Simulation summary

IrCu5 (#155), -1.5% biaxial strain in the (10-10) plane by HSE06 => cell volume per atom 12 Å³/atom
TiSSe (#8) by BEEF-vdW (remark: doubtful: it includes the strain energy of another functional's geometry) => formation energy -1.1 eV per atom
Sc6Te2S (#12) by PBEsol => cell volume per atom 21 Å³/atom
NbTaInC (#164) by mBEEF => theoretical bandgap energy 0.0 eV